DFT results

formula, space group, system, functional, remark, result, lab value
CaF2-type cobalt disilicide, -, "substitutional bismuth impurity at the silicon site (Bi_Si), 1-in-16 replacement", LDA, doubtful: it includes the strain energy of another functional's geometry, substitution energy E_sub 3.40 eV, -
indium monotelluride (InTe), "I4/mcm, no. 140", "(101) surface, film thickness 8.1 Å", PBEsol, -, average nearest-neighbour interatomic distance 2.872 angstrom; film thickness t from the outermost nuclear positions 6.234 angstrom; minimum interatomic distance 2.658 angstrom, -
Ti3Fe5, Im-3m, "Co substituting for Ti, 8.33% Co", PBEsol, -, cell parameter a 5.757 angstrom; average distance from the dopant site to its 8 nearest neighbors 2.467 angstrom; ΔV_atom/V_atom -0.266 %, -
LaZr3Si4, "Pm, no. 6", "ε_biaxial = -0.75%, strain plane (001) in the ordered-cell basis", LDA, -, electronic density of states near the Fermi level (within about 0.4 eV) 0.460 states/eV per atom, -
AlGaN2, Cm, under -1% of biaxial strain in the (11-20) plane, HSE06@PBE, -, theoretical largest gap near EF 4.311 eV; theoretical HOMO-LUMO energy gap ΔEHL 4.311 eV, -
HfTiSn2S8, "P3m1, no. 156", "substitutional indium impurity at the tin site (In_Sn) (site 1 of 2), 1-in-6 replacement", PBE+D3(BJ), -, cell parameter a 3.586 angstrom; c 22.64 angstrom; average distance from the dopant site to its 6 nearest neighbors 2.600 angstrom; ΔV_atom/V_atom -1.018 %, -
BaZrO3, Cmmm, "N substituting for O (site 2 of 2), under +0.8% of biaxial strain in the (110) plane, 16.7% N", TASK, -, theoretical largest gap near EF 2.463 eV; theoretical HOMO-LUMO energy gap ΔEHL 0.000 eV, "undoped BaZrO3 (cubic perovskite, Pm-3m): band gap = 5.3 eV"
potassium hexachloromolybdate(IV) (K2MoCl6), "Fm-3m, no. 225", "(111) surface, film thickness 5.6 Å", PBEsol, -, average nearest-neighbour interatomic distance 2.554 angstrom; film thickness t from the outermost nuclear positions 2.740 angstrom; minimum interatomic distance 2.369 angstrom, -
Al4P3As(11-20) surface, "R3m, no. 160", film thickness 9.8 Å, PET-MAD-S 1.6 (machine-learned potential), -, E_surf 0.95 J/m2, -
Ti4CN3, "Cmmm, no. 65", "neutral titanium vacancy (V_Ti) (next to 1 C and 5 N), supercell of 32 atoms", r2SCAN, -, electronic density of states near the Fermi level (within about 0.4 eV) 0.299 states/eV per atom, -
CuAl2-type diiron boride(101) surface, -, film thickness 8.0 Å, LDA, -, net magnetization 1.16 μB/atom, -
CaAl2Si2, -, "(11-20)-cut slab, around 8 angstroms thick, outermost calcium swapped out for yttrium", PBE, -, work function φ 3.91 eV, -